DFT results

At the PET-OMat-S (machine-learned potential) level, Mn3N2 (space group I4/mmm) (+2% equibiaxial strain in (001)) (remark: not the ground state) shows an energy relative to the unstrained cell of 7.645 meV/atom and a mean in-plane stress, positive in tension of 5.344 GPa.
According to LDA, Zr2SOH2Br2 (space group Pm) (+3.6% [100]/[010] shear strain) has an energy relative to the unstrained cell of 4.942 meV/atom and a shear stress of 2.696 GPa.
At the SevenNet-0 (machine-learned potential) level, Sr2Ti2Sb2OF2 (space group I4/mmm) (+1% biaxial strain in the (001) plane) shows an energy relative to the unstrained cell of 2.001 meV/atom and a mean in-plane stress, positive in tension of 1.604 GPa.
According to PET-OMAD-S (machine-learned potential), Ag2ClI (space group P3m1) (ε_[11-20] = +1%, uniaxial) has an energy relative to the unstrained cell of 0.123 meV/atom and a uniaxial stress, positive in tension of 0.136 GPa.
According to PET-OMAD-S (machine-learned potential), Pb4SnS4Te (space group I4mm) (+1% uniaxial strain along [100], other dimensions held) has an energy relative to the unstrained cell of 0.632 meV/atom and a uniaxial stress, positive in tension of 0.712 GPa.
According to rev-vdW-DF2, AgAuCl4 (space group C2/m) (+4.5% uniaxial strain along [001]) has an energy relative to the unstrained cell of 3.745 meV/atom and a uniaxial stress, positive in tension of 0.969 GPa.
According to LDA, Be5Fe (space group F-43m) (ε_[001] = -3%, uniaxial) has an energy relative to the unstrained cell of 5.742 meV/atom and a uniaxial stress, positive in tension of -7.389 GPa.
According to PET-MAD-S 1.6 (machine-learned potential), MgZn3O4 (space group Pmc2_1) (+3% [010]/[001] shear strain) has an energy relative to the unstrained cell of 1.299 meV/atom and a shear stress of 1.200 GPa.